PBEsol+DMFT predicts that the neutral O vacancy (VO) (site 3 of 4) in MgNiP2O7 (C2, no. 5) (33 atoms per supercell) has a largest paramagnetic-state d-shell local moment at long times of 1.906 Bohr magnetons and a largest instantaneous d-electron local moment of 1.931 Bohr magnetons.

PBEsol+DMFT gives YMn2Ge2 (I4/mmm, no. 139) a largest paramagnetic-state d-shell local moment at long times of 3.136 Bohr magnetons and a largest instantaneous d-electron local moment of 3.391 Bohr magnetons.

PBEsol+DMFT predicts that CuCoAs (P4/nmm, no. 129) has a largest paramagnetic-state d-shell local moment at long times of 0.249 Bohr magnetons and a largest instantaneous d-electron local moment of 1.407 Bohr magnetons.

PBEsol+DMFT predicts that Li2Cu2TeO6 (C2/m, no. 12) has a largest paramagnetic-state d-shell local moment at long times of 0.873 Bohr magnetons and a largest instantaneous d-electron local moment of 0.945 Bohr magnetons.

PBEsol+DMFT predicts that VMo2TaS8 (Pmm2, no. 25) has a largest paramagnetic-state d-shell local moment at long times of 0.284 Bohr magnetons and a largest instantaneous d-electron local moment of 1.799 Bohr magnetons.

PBEsol+DMFT gives Fe2Co2Al (R-3m, no. 166) a largest paramagnetic-state d-shell local moment at long times of 2.067 Bohr magnetons and a largest instantaneous d-electron local moment of 2.461 Bohr magnetons.

PBEsol+DMFT gives a Ge dopant on a Si site (GeSi) in Cr5BSi3 (P63/mcm, no. 193) (1 out of 12) a largest paramagnetic-state d-shell local moment at long times of 0.486 Bohr magnetons and a largest instantaneous d-electron local moment of 1.935 Bohr magnetons.

PBEsol+DMFT gives the (100) face of nickel disulfide (Pnnm, no. 58) (13.6 Å slab) a largest paramagnetic-state d-shell local moment at long times of 0.454 Bohr magnetons, a largest instantaneous d-electron local moment of 1.120 Bohr magnetons and a mass enhancement factor of 1.750.

PBEsol+DMFT predicts that YCoAl2 (Cmcm) has a largest paramagnetic-state d-shell local moment at long times of 0.133 Bohr magnetons, a largest instantaneous d-electron local moment of 1.368 Bohr magnetons and a mass enhancement factor of 1.157.

PBEsol+DMFT gives Bi2Fe4SO8 (Pm) (middle pair) (remark: not the ground state) a largest paramagnetic-state d-shell local moment at long times of 4.731 Bohr magnetons and a largest instantaneous d-electron local moment of 4.756 Bohr magnetons.

PBEsol+DMFT gives ScNi2P2 (P-3m1, no. 164) a largest paramagnetic-state d-shell local moment at long times of 0.081 Bohr magnetons and a largest instantaneous d-electron local moment of 1.020 Bohr magnetons.

PBEsol+DMFT predicts that CrAl4 (I4/m, no. 87) has a largest paramagnetic-state d-shell local moment at long times of 0.744 Bohr magnetons, a largest instantaneous d-electron local moment of 2.089 Bohr magnetons and a mass enhancement factor of 1.688.

PBEsol+DMFT predicts that V6AlSn (Pm-3) has a largest paramagnetic-state d-shell local moment at long times of 0.443 Bohr magnetons, a largest instantaneous d-electron local moment of 1.949 Bohr magnetons and a mass enhancement factor of 1.427.

PBEsol+DMFT gives the neutral Rh vacancy (VRh) in Ca2RhZn3 (R-3m, no. 166) (24 atoms per supercell) a largest paramagnetic-state d-shell local moment at long times of 0.030 Bohr magnetons and a largest instantaneous d-electron local moment of 0.968 Bohr magnetons.

PBEsol+DMFT predicts that TaV4Ni (Cmmm) has a largest paramagnetic-state d-shell local moment at long times of 0.247 Bohr magnetons, a largest instantaneous d-electron local moment of 1.922 Bohr magnetons and a mass enhancement factor of 1.285.

PBEsol+DMFT gives TaCo3 (I4/mmm, no. 139) a largest paramagnetic-state d-shell local moment at long times of 0.449 Bohr magnetons, a largest instantaneous d-electron local moment of 1.492 Bohr magnetons and a mass enhancement factor of 1.688.

PBEsol+DMFT gives a Cl dopant on a Br site (ClBr) (4-fold site) in Na2FeBr4 (Cmmm, no. 65) (1 out of 16) a largest paramagnetic-state d-shell local moment at long times of 3.889 Bohr magnetons and a largest instantaneous d-electron local moment of 3.904 Bohr magnetons.

PBEsol+DMFT predicts that the (010) face of PtNi3 (C2/m, no. 12) (5.2 Å slab) has a largest paramagnetic-state d-shell local moment at long times of 0.775 Bohr magnetons, a largest instantaneous d-electron local moment of 1.056 Bohr magnetons and a mass enhancement factor of 2.788.

PBEsol+DMFT predicts that Co5Cu2 (C2/m) has a largest paramagnetic-state d-shell local moment at long times of 0.857 Bohr magnetons, a largest instantaneous d-electron local moment of 1.615 Bohr magnetons and a mass enhancement factor of 2.296.

PBEsol+DMFT gives the (010) face of W2Mo2Co (Cm, no. 8) (4.7 Å slab) a largest paramagnetic-state d-shell local moment at long times of 0.935 Bohr magnetons, a largest instantaneous d-electron local moment of 1.827 Bohr magnetons and a mass enhancement factor of 1.609.

PBEsol+DMFT predicts that pentaniobium trisilicide (Fmmm, no. 69) has a largest paramagnetic-state d-shell local moment at long times of 0.085 Bohr magnetons and a largest instantaneous d-electron local moment of 1.722 Bohr magnetons.

PBEsol+DMFT predicts that ErNi3Si2 (P6/mmm, no. 191) has a largest paramagnetic-state d-shell local moment at long times of 0.081 Bohr magnetons, a largest instantaneous d-electron local moment of 1.003 Bohr magnetons and a mass enhancement factor of 1.205.

PBEsol+DMFT predicts that Ta4NbMo2C7 (Cm, no. 8) has a largest paramagnetic-state d-shell local moment at long times of 0.133 Bohr magnetons and a largest instantaneous d-electron local moment of 1.738 Bohr magnetons.

PBEsol+DMFT gives LiCu2GaS4 (Fmm2, no. 42) a largest paramagnetic-state d-shell local moment at long times of 0.055 Bohr magnetons, a largest instantaneous d-electron local moment of 0.534 Bohr magnetons and a mass enhancement factor of 1.043.

PBEsol+DMFT gives the (110) face of Mg3HfNi4 (P4/mmm, no. 123) (4.3 Å slab) a largest paramagnetic-state d-shell local moment at long times of 0.100 Bohr magnetons, a largest instantaneous d-electron local moment of 0.975 Bohr magnetons and a mass enhancement factor of 1.280.

PBEsol+DMFT predicts that a Be dopant on a Ni site (BeNi) in wolframite-type nickel molybdate (P2/c, no. 13) (1 out of 4) (remark: not the ground state) has a largest paramagnetic-state d-shell local moment at long times of 1.827 Bohr magnetons and a largest instantaneous d-electron local moment of 1.882 Bohr magnetons.

PBEsol+DMFT gives molybdenum disilicide (Pnma, no. 62) a largest paramagnetic-state d-shell local moment at long times of 0.000 Bohr magnetons and a largest instantaneous d-electron local moment of 1.684 Bohr magnetons.

PBEsol+DMFT predicts that vanadium oxytrifluoride (Cmc21, no. 36) has a largest paramagnetic-state d-shell local moment at long times of 0.000 Bohr magnetons and a largest instantaneous d-electron local moment of 1.387 Bohr magnetons.

PBEsol+DMFT predicts that a Zn dopant on a Co site (ZnCo) in Ir2CoNi (I4/mmm, no. 139) (Zn doping level: 11.1%) has a largest paramagnetic-state d-shell local moment at long times of 0.428 Bohr magnetons and a largest instantaneous d-electron local moment of 1.541 Bohr magnetons.

PBEsol+DMFT predicts that Ga substituting for Al in CrMn2Al (P4/mmm) (12.5% Ga) has a largest paramagnetic-state d-shell local moment at long times of 3.011 Bohr magnetons and a largest instantaneous d-electron local moment of 3.359 Bohr magnetons.

PBEsol+DMFT predicts that CrPt4 (C2/m, no. 12) has a largest paramagnetic-state d-shell local moment at long times of 2.899 Bohr magnetons and a largest instantaneous d-electron local moment of 3.331 Bohr magnetons.

PBEsol+DMFT predicts that CaCo2Sn2 (I4/mmm) has a largest paramagnetic-state d-shell local moment at long times of 0.242 Bohr magnetons, a largest instantaneous d-electron local moment of 1.422 Bohr magnetons and a mass enhancement factor of 1.463.